Computed values

Task: estimate the DFT-PBE result for Sn3SiGe4 (R3, rhombohedral) ((0001) in-plane biaxial strain of +1%).
Answer: density of states within about 0.2 eV of the Fermi level 0.368 states/eV per atom, energy relative to the unstrained cell 0.959 meV/atom and mean in-plane stress, positive in tension 0.687 GPa

Q: What does DFT (r2SCAN) give for cubic YSn3 (uniaxial [111] strain of -1.2%)?
A: The mean Fermi velocity is 7.581 10⁵ m/s, the energy relative to the unstrained cell is 0.842 meV/atom and the uniaxial stress, positive in tension is -0.809 GPa.

Q: What does DFT-PBE give for rhombohedral double perovskite Ba2LaIrO6 ((0001) in-plane biaxial strain of -1.2%)?
A: The net moment is 0.2 μB per atom.

Q: What does HSE06@PBE give for SrSnHf2O6 (P4/mmm, tetragonal) (pressure: 4 GPa)?
A: The computed smallest direct gap is 4.171 eV.

Q: What does DFT-PBE give for MgZnW2O8 (P2) (-1% biaxial strain in the (001) plane)?
A: The volume is 11 Å³ per atom.

Q: What does GW (G0W0@PBE) give for RbPbI2Br (P4/mmm) (at 2 GPa)?
A: The computed smallest direct gap is 1.841 eV.

Task: estimate the r2SCAN+D3(BJ) result for MgGeAs2 (Pna2_1, orthorhombic).
Answer: hole mass (harmonic mean over directions) 0.253 m_e

Task: estimate the DFT-PBE result for Ge3Si3N8 (Pm, monoclinic) ((001) in-plane biaxial strain of -1.6%).
Answer: volume 11 Å³ per atom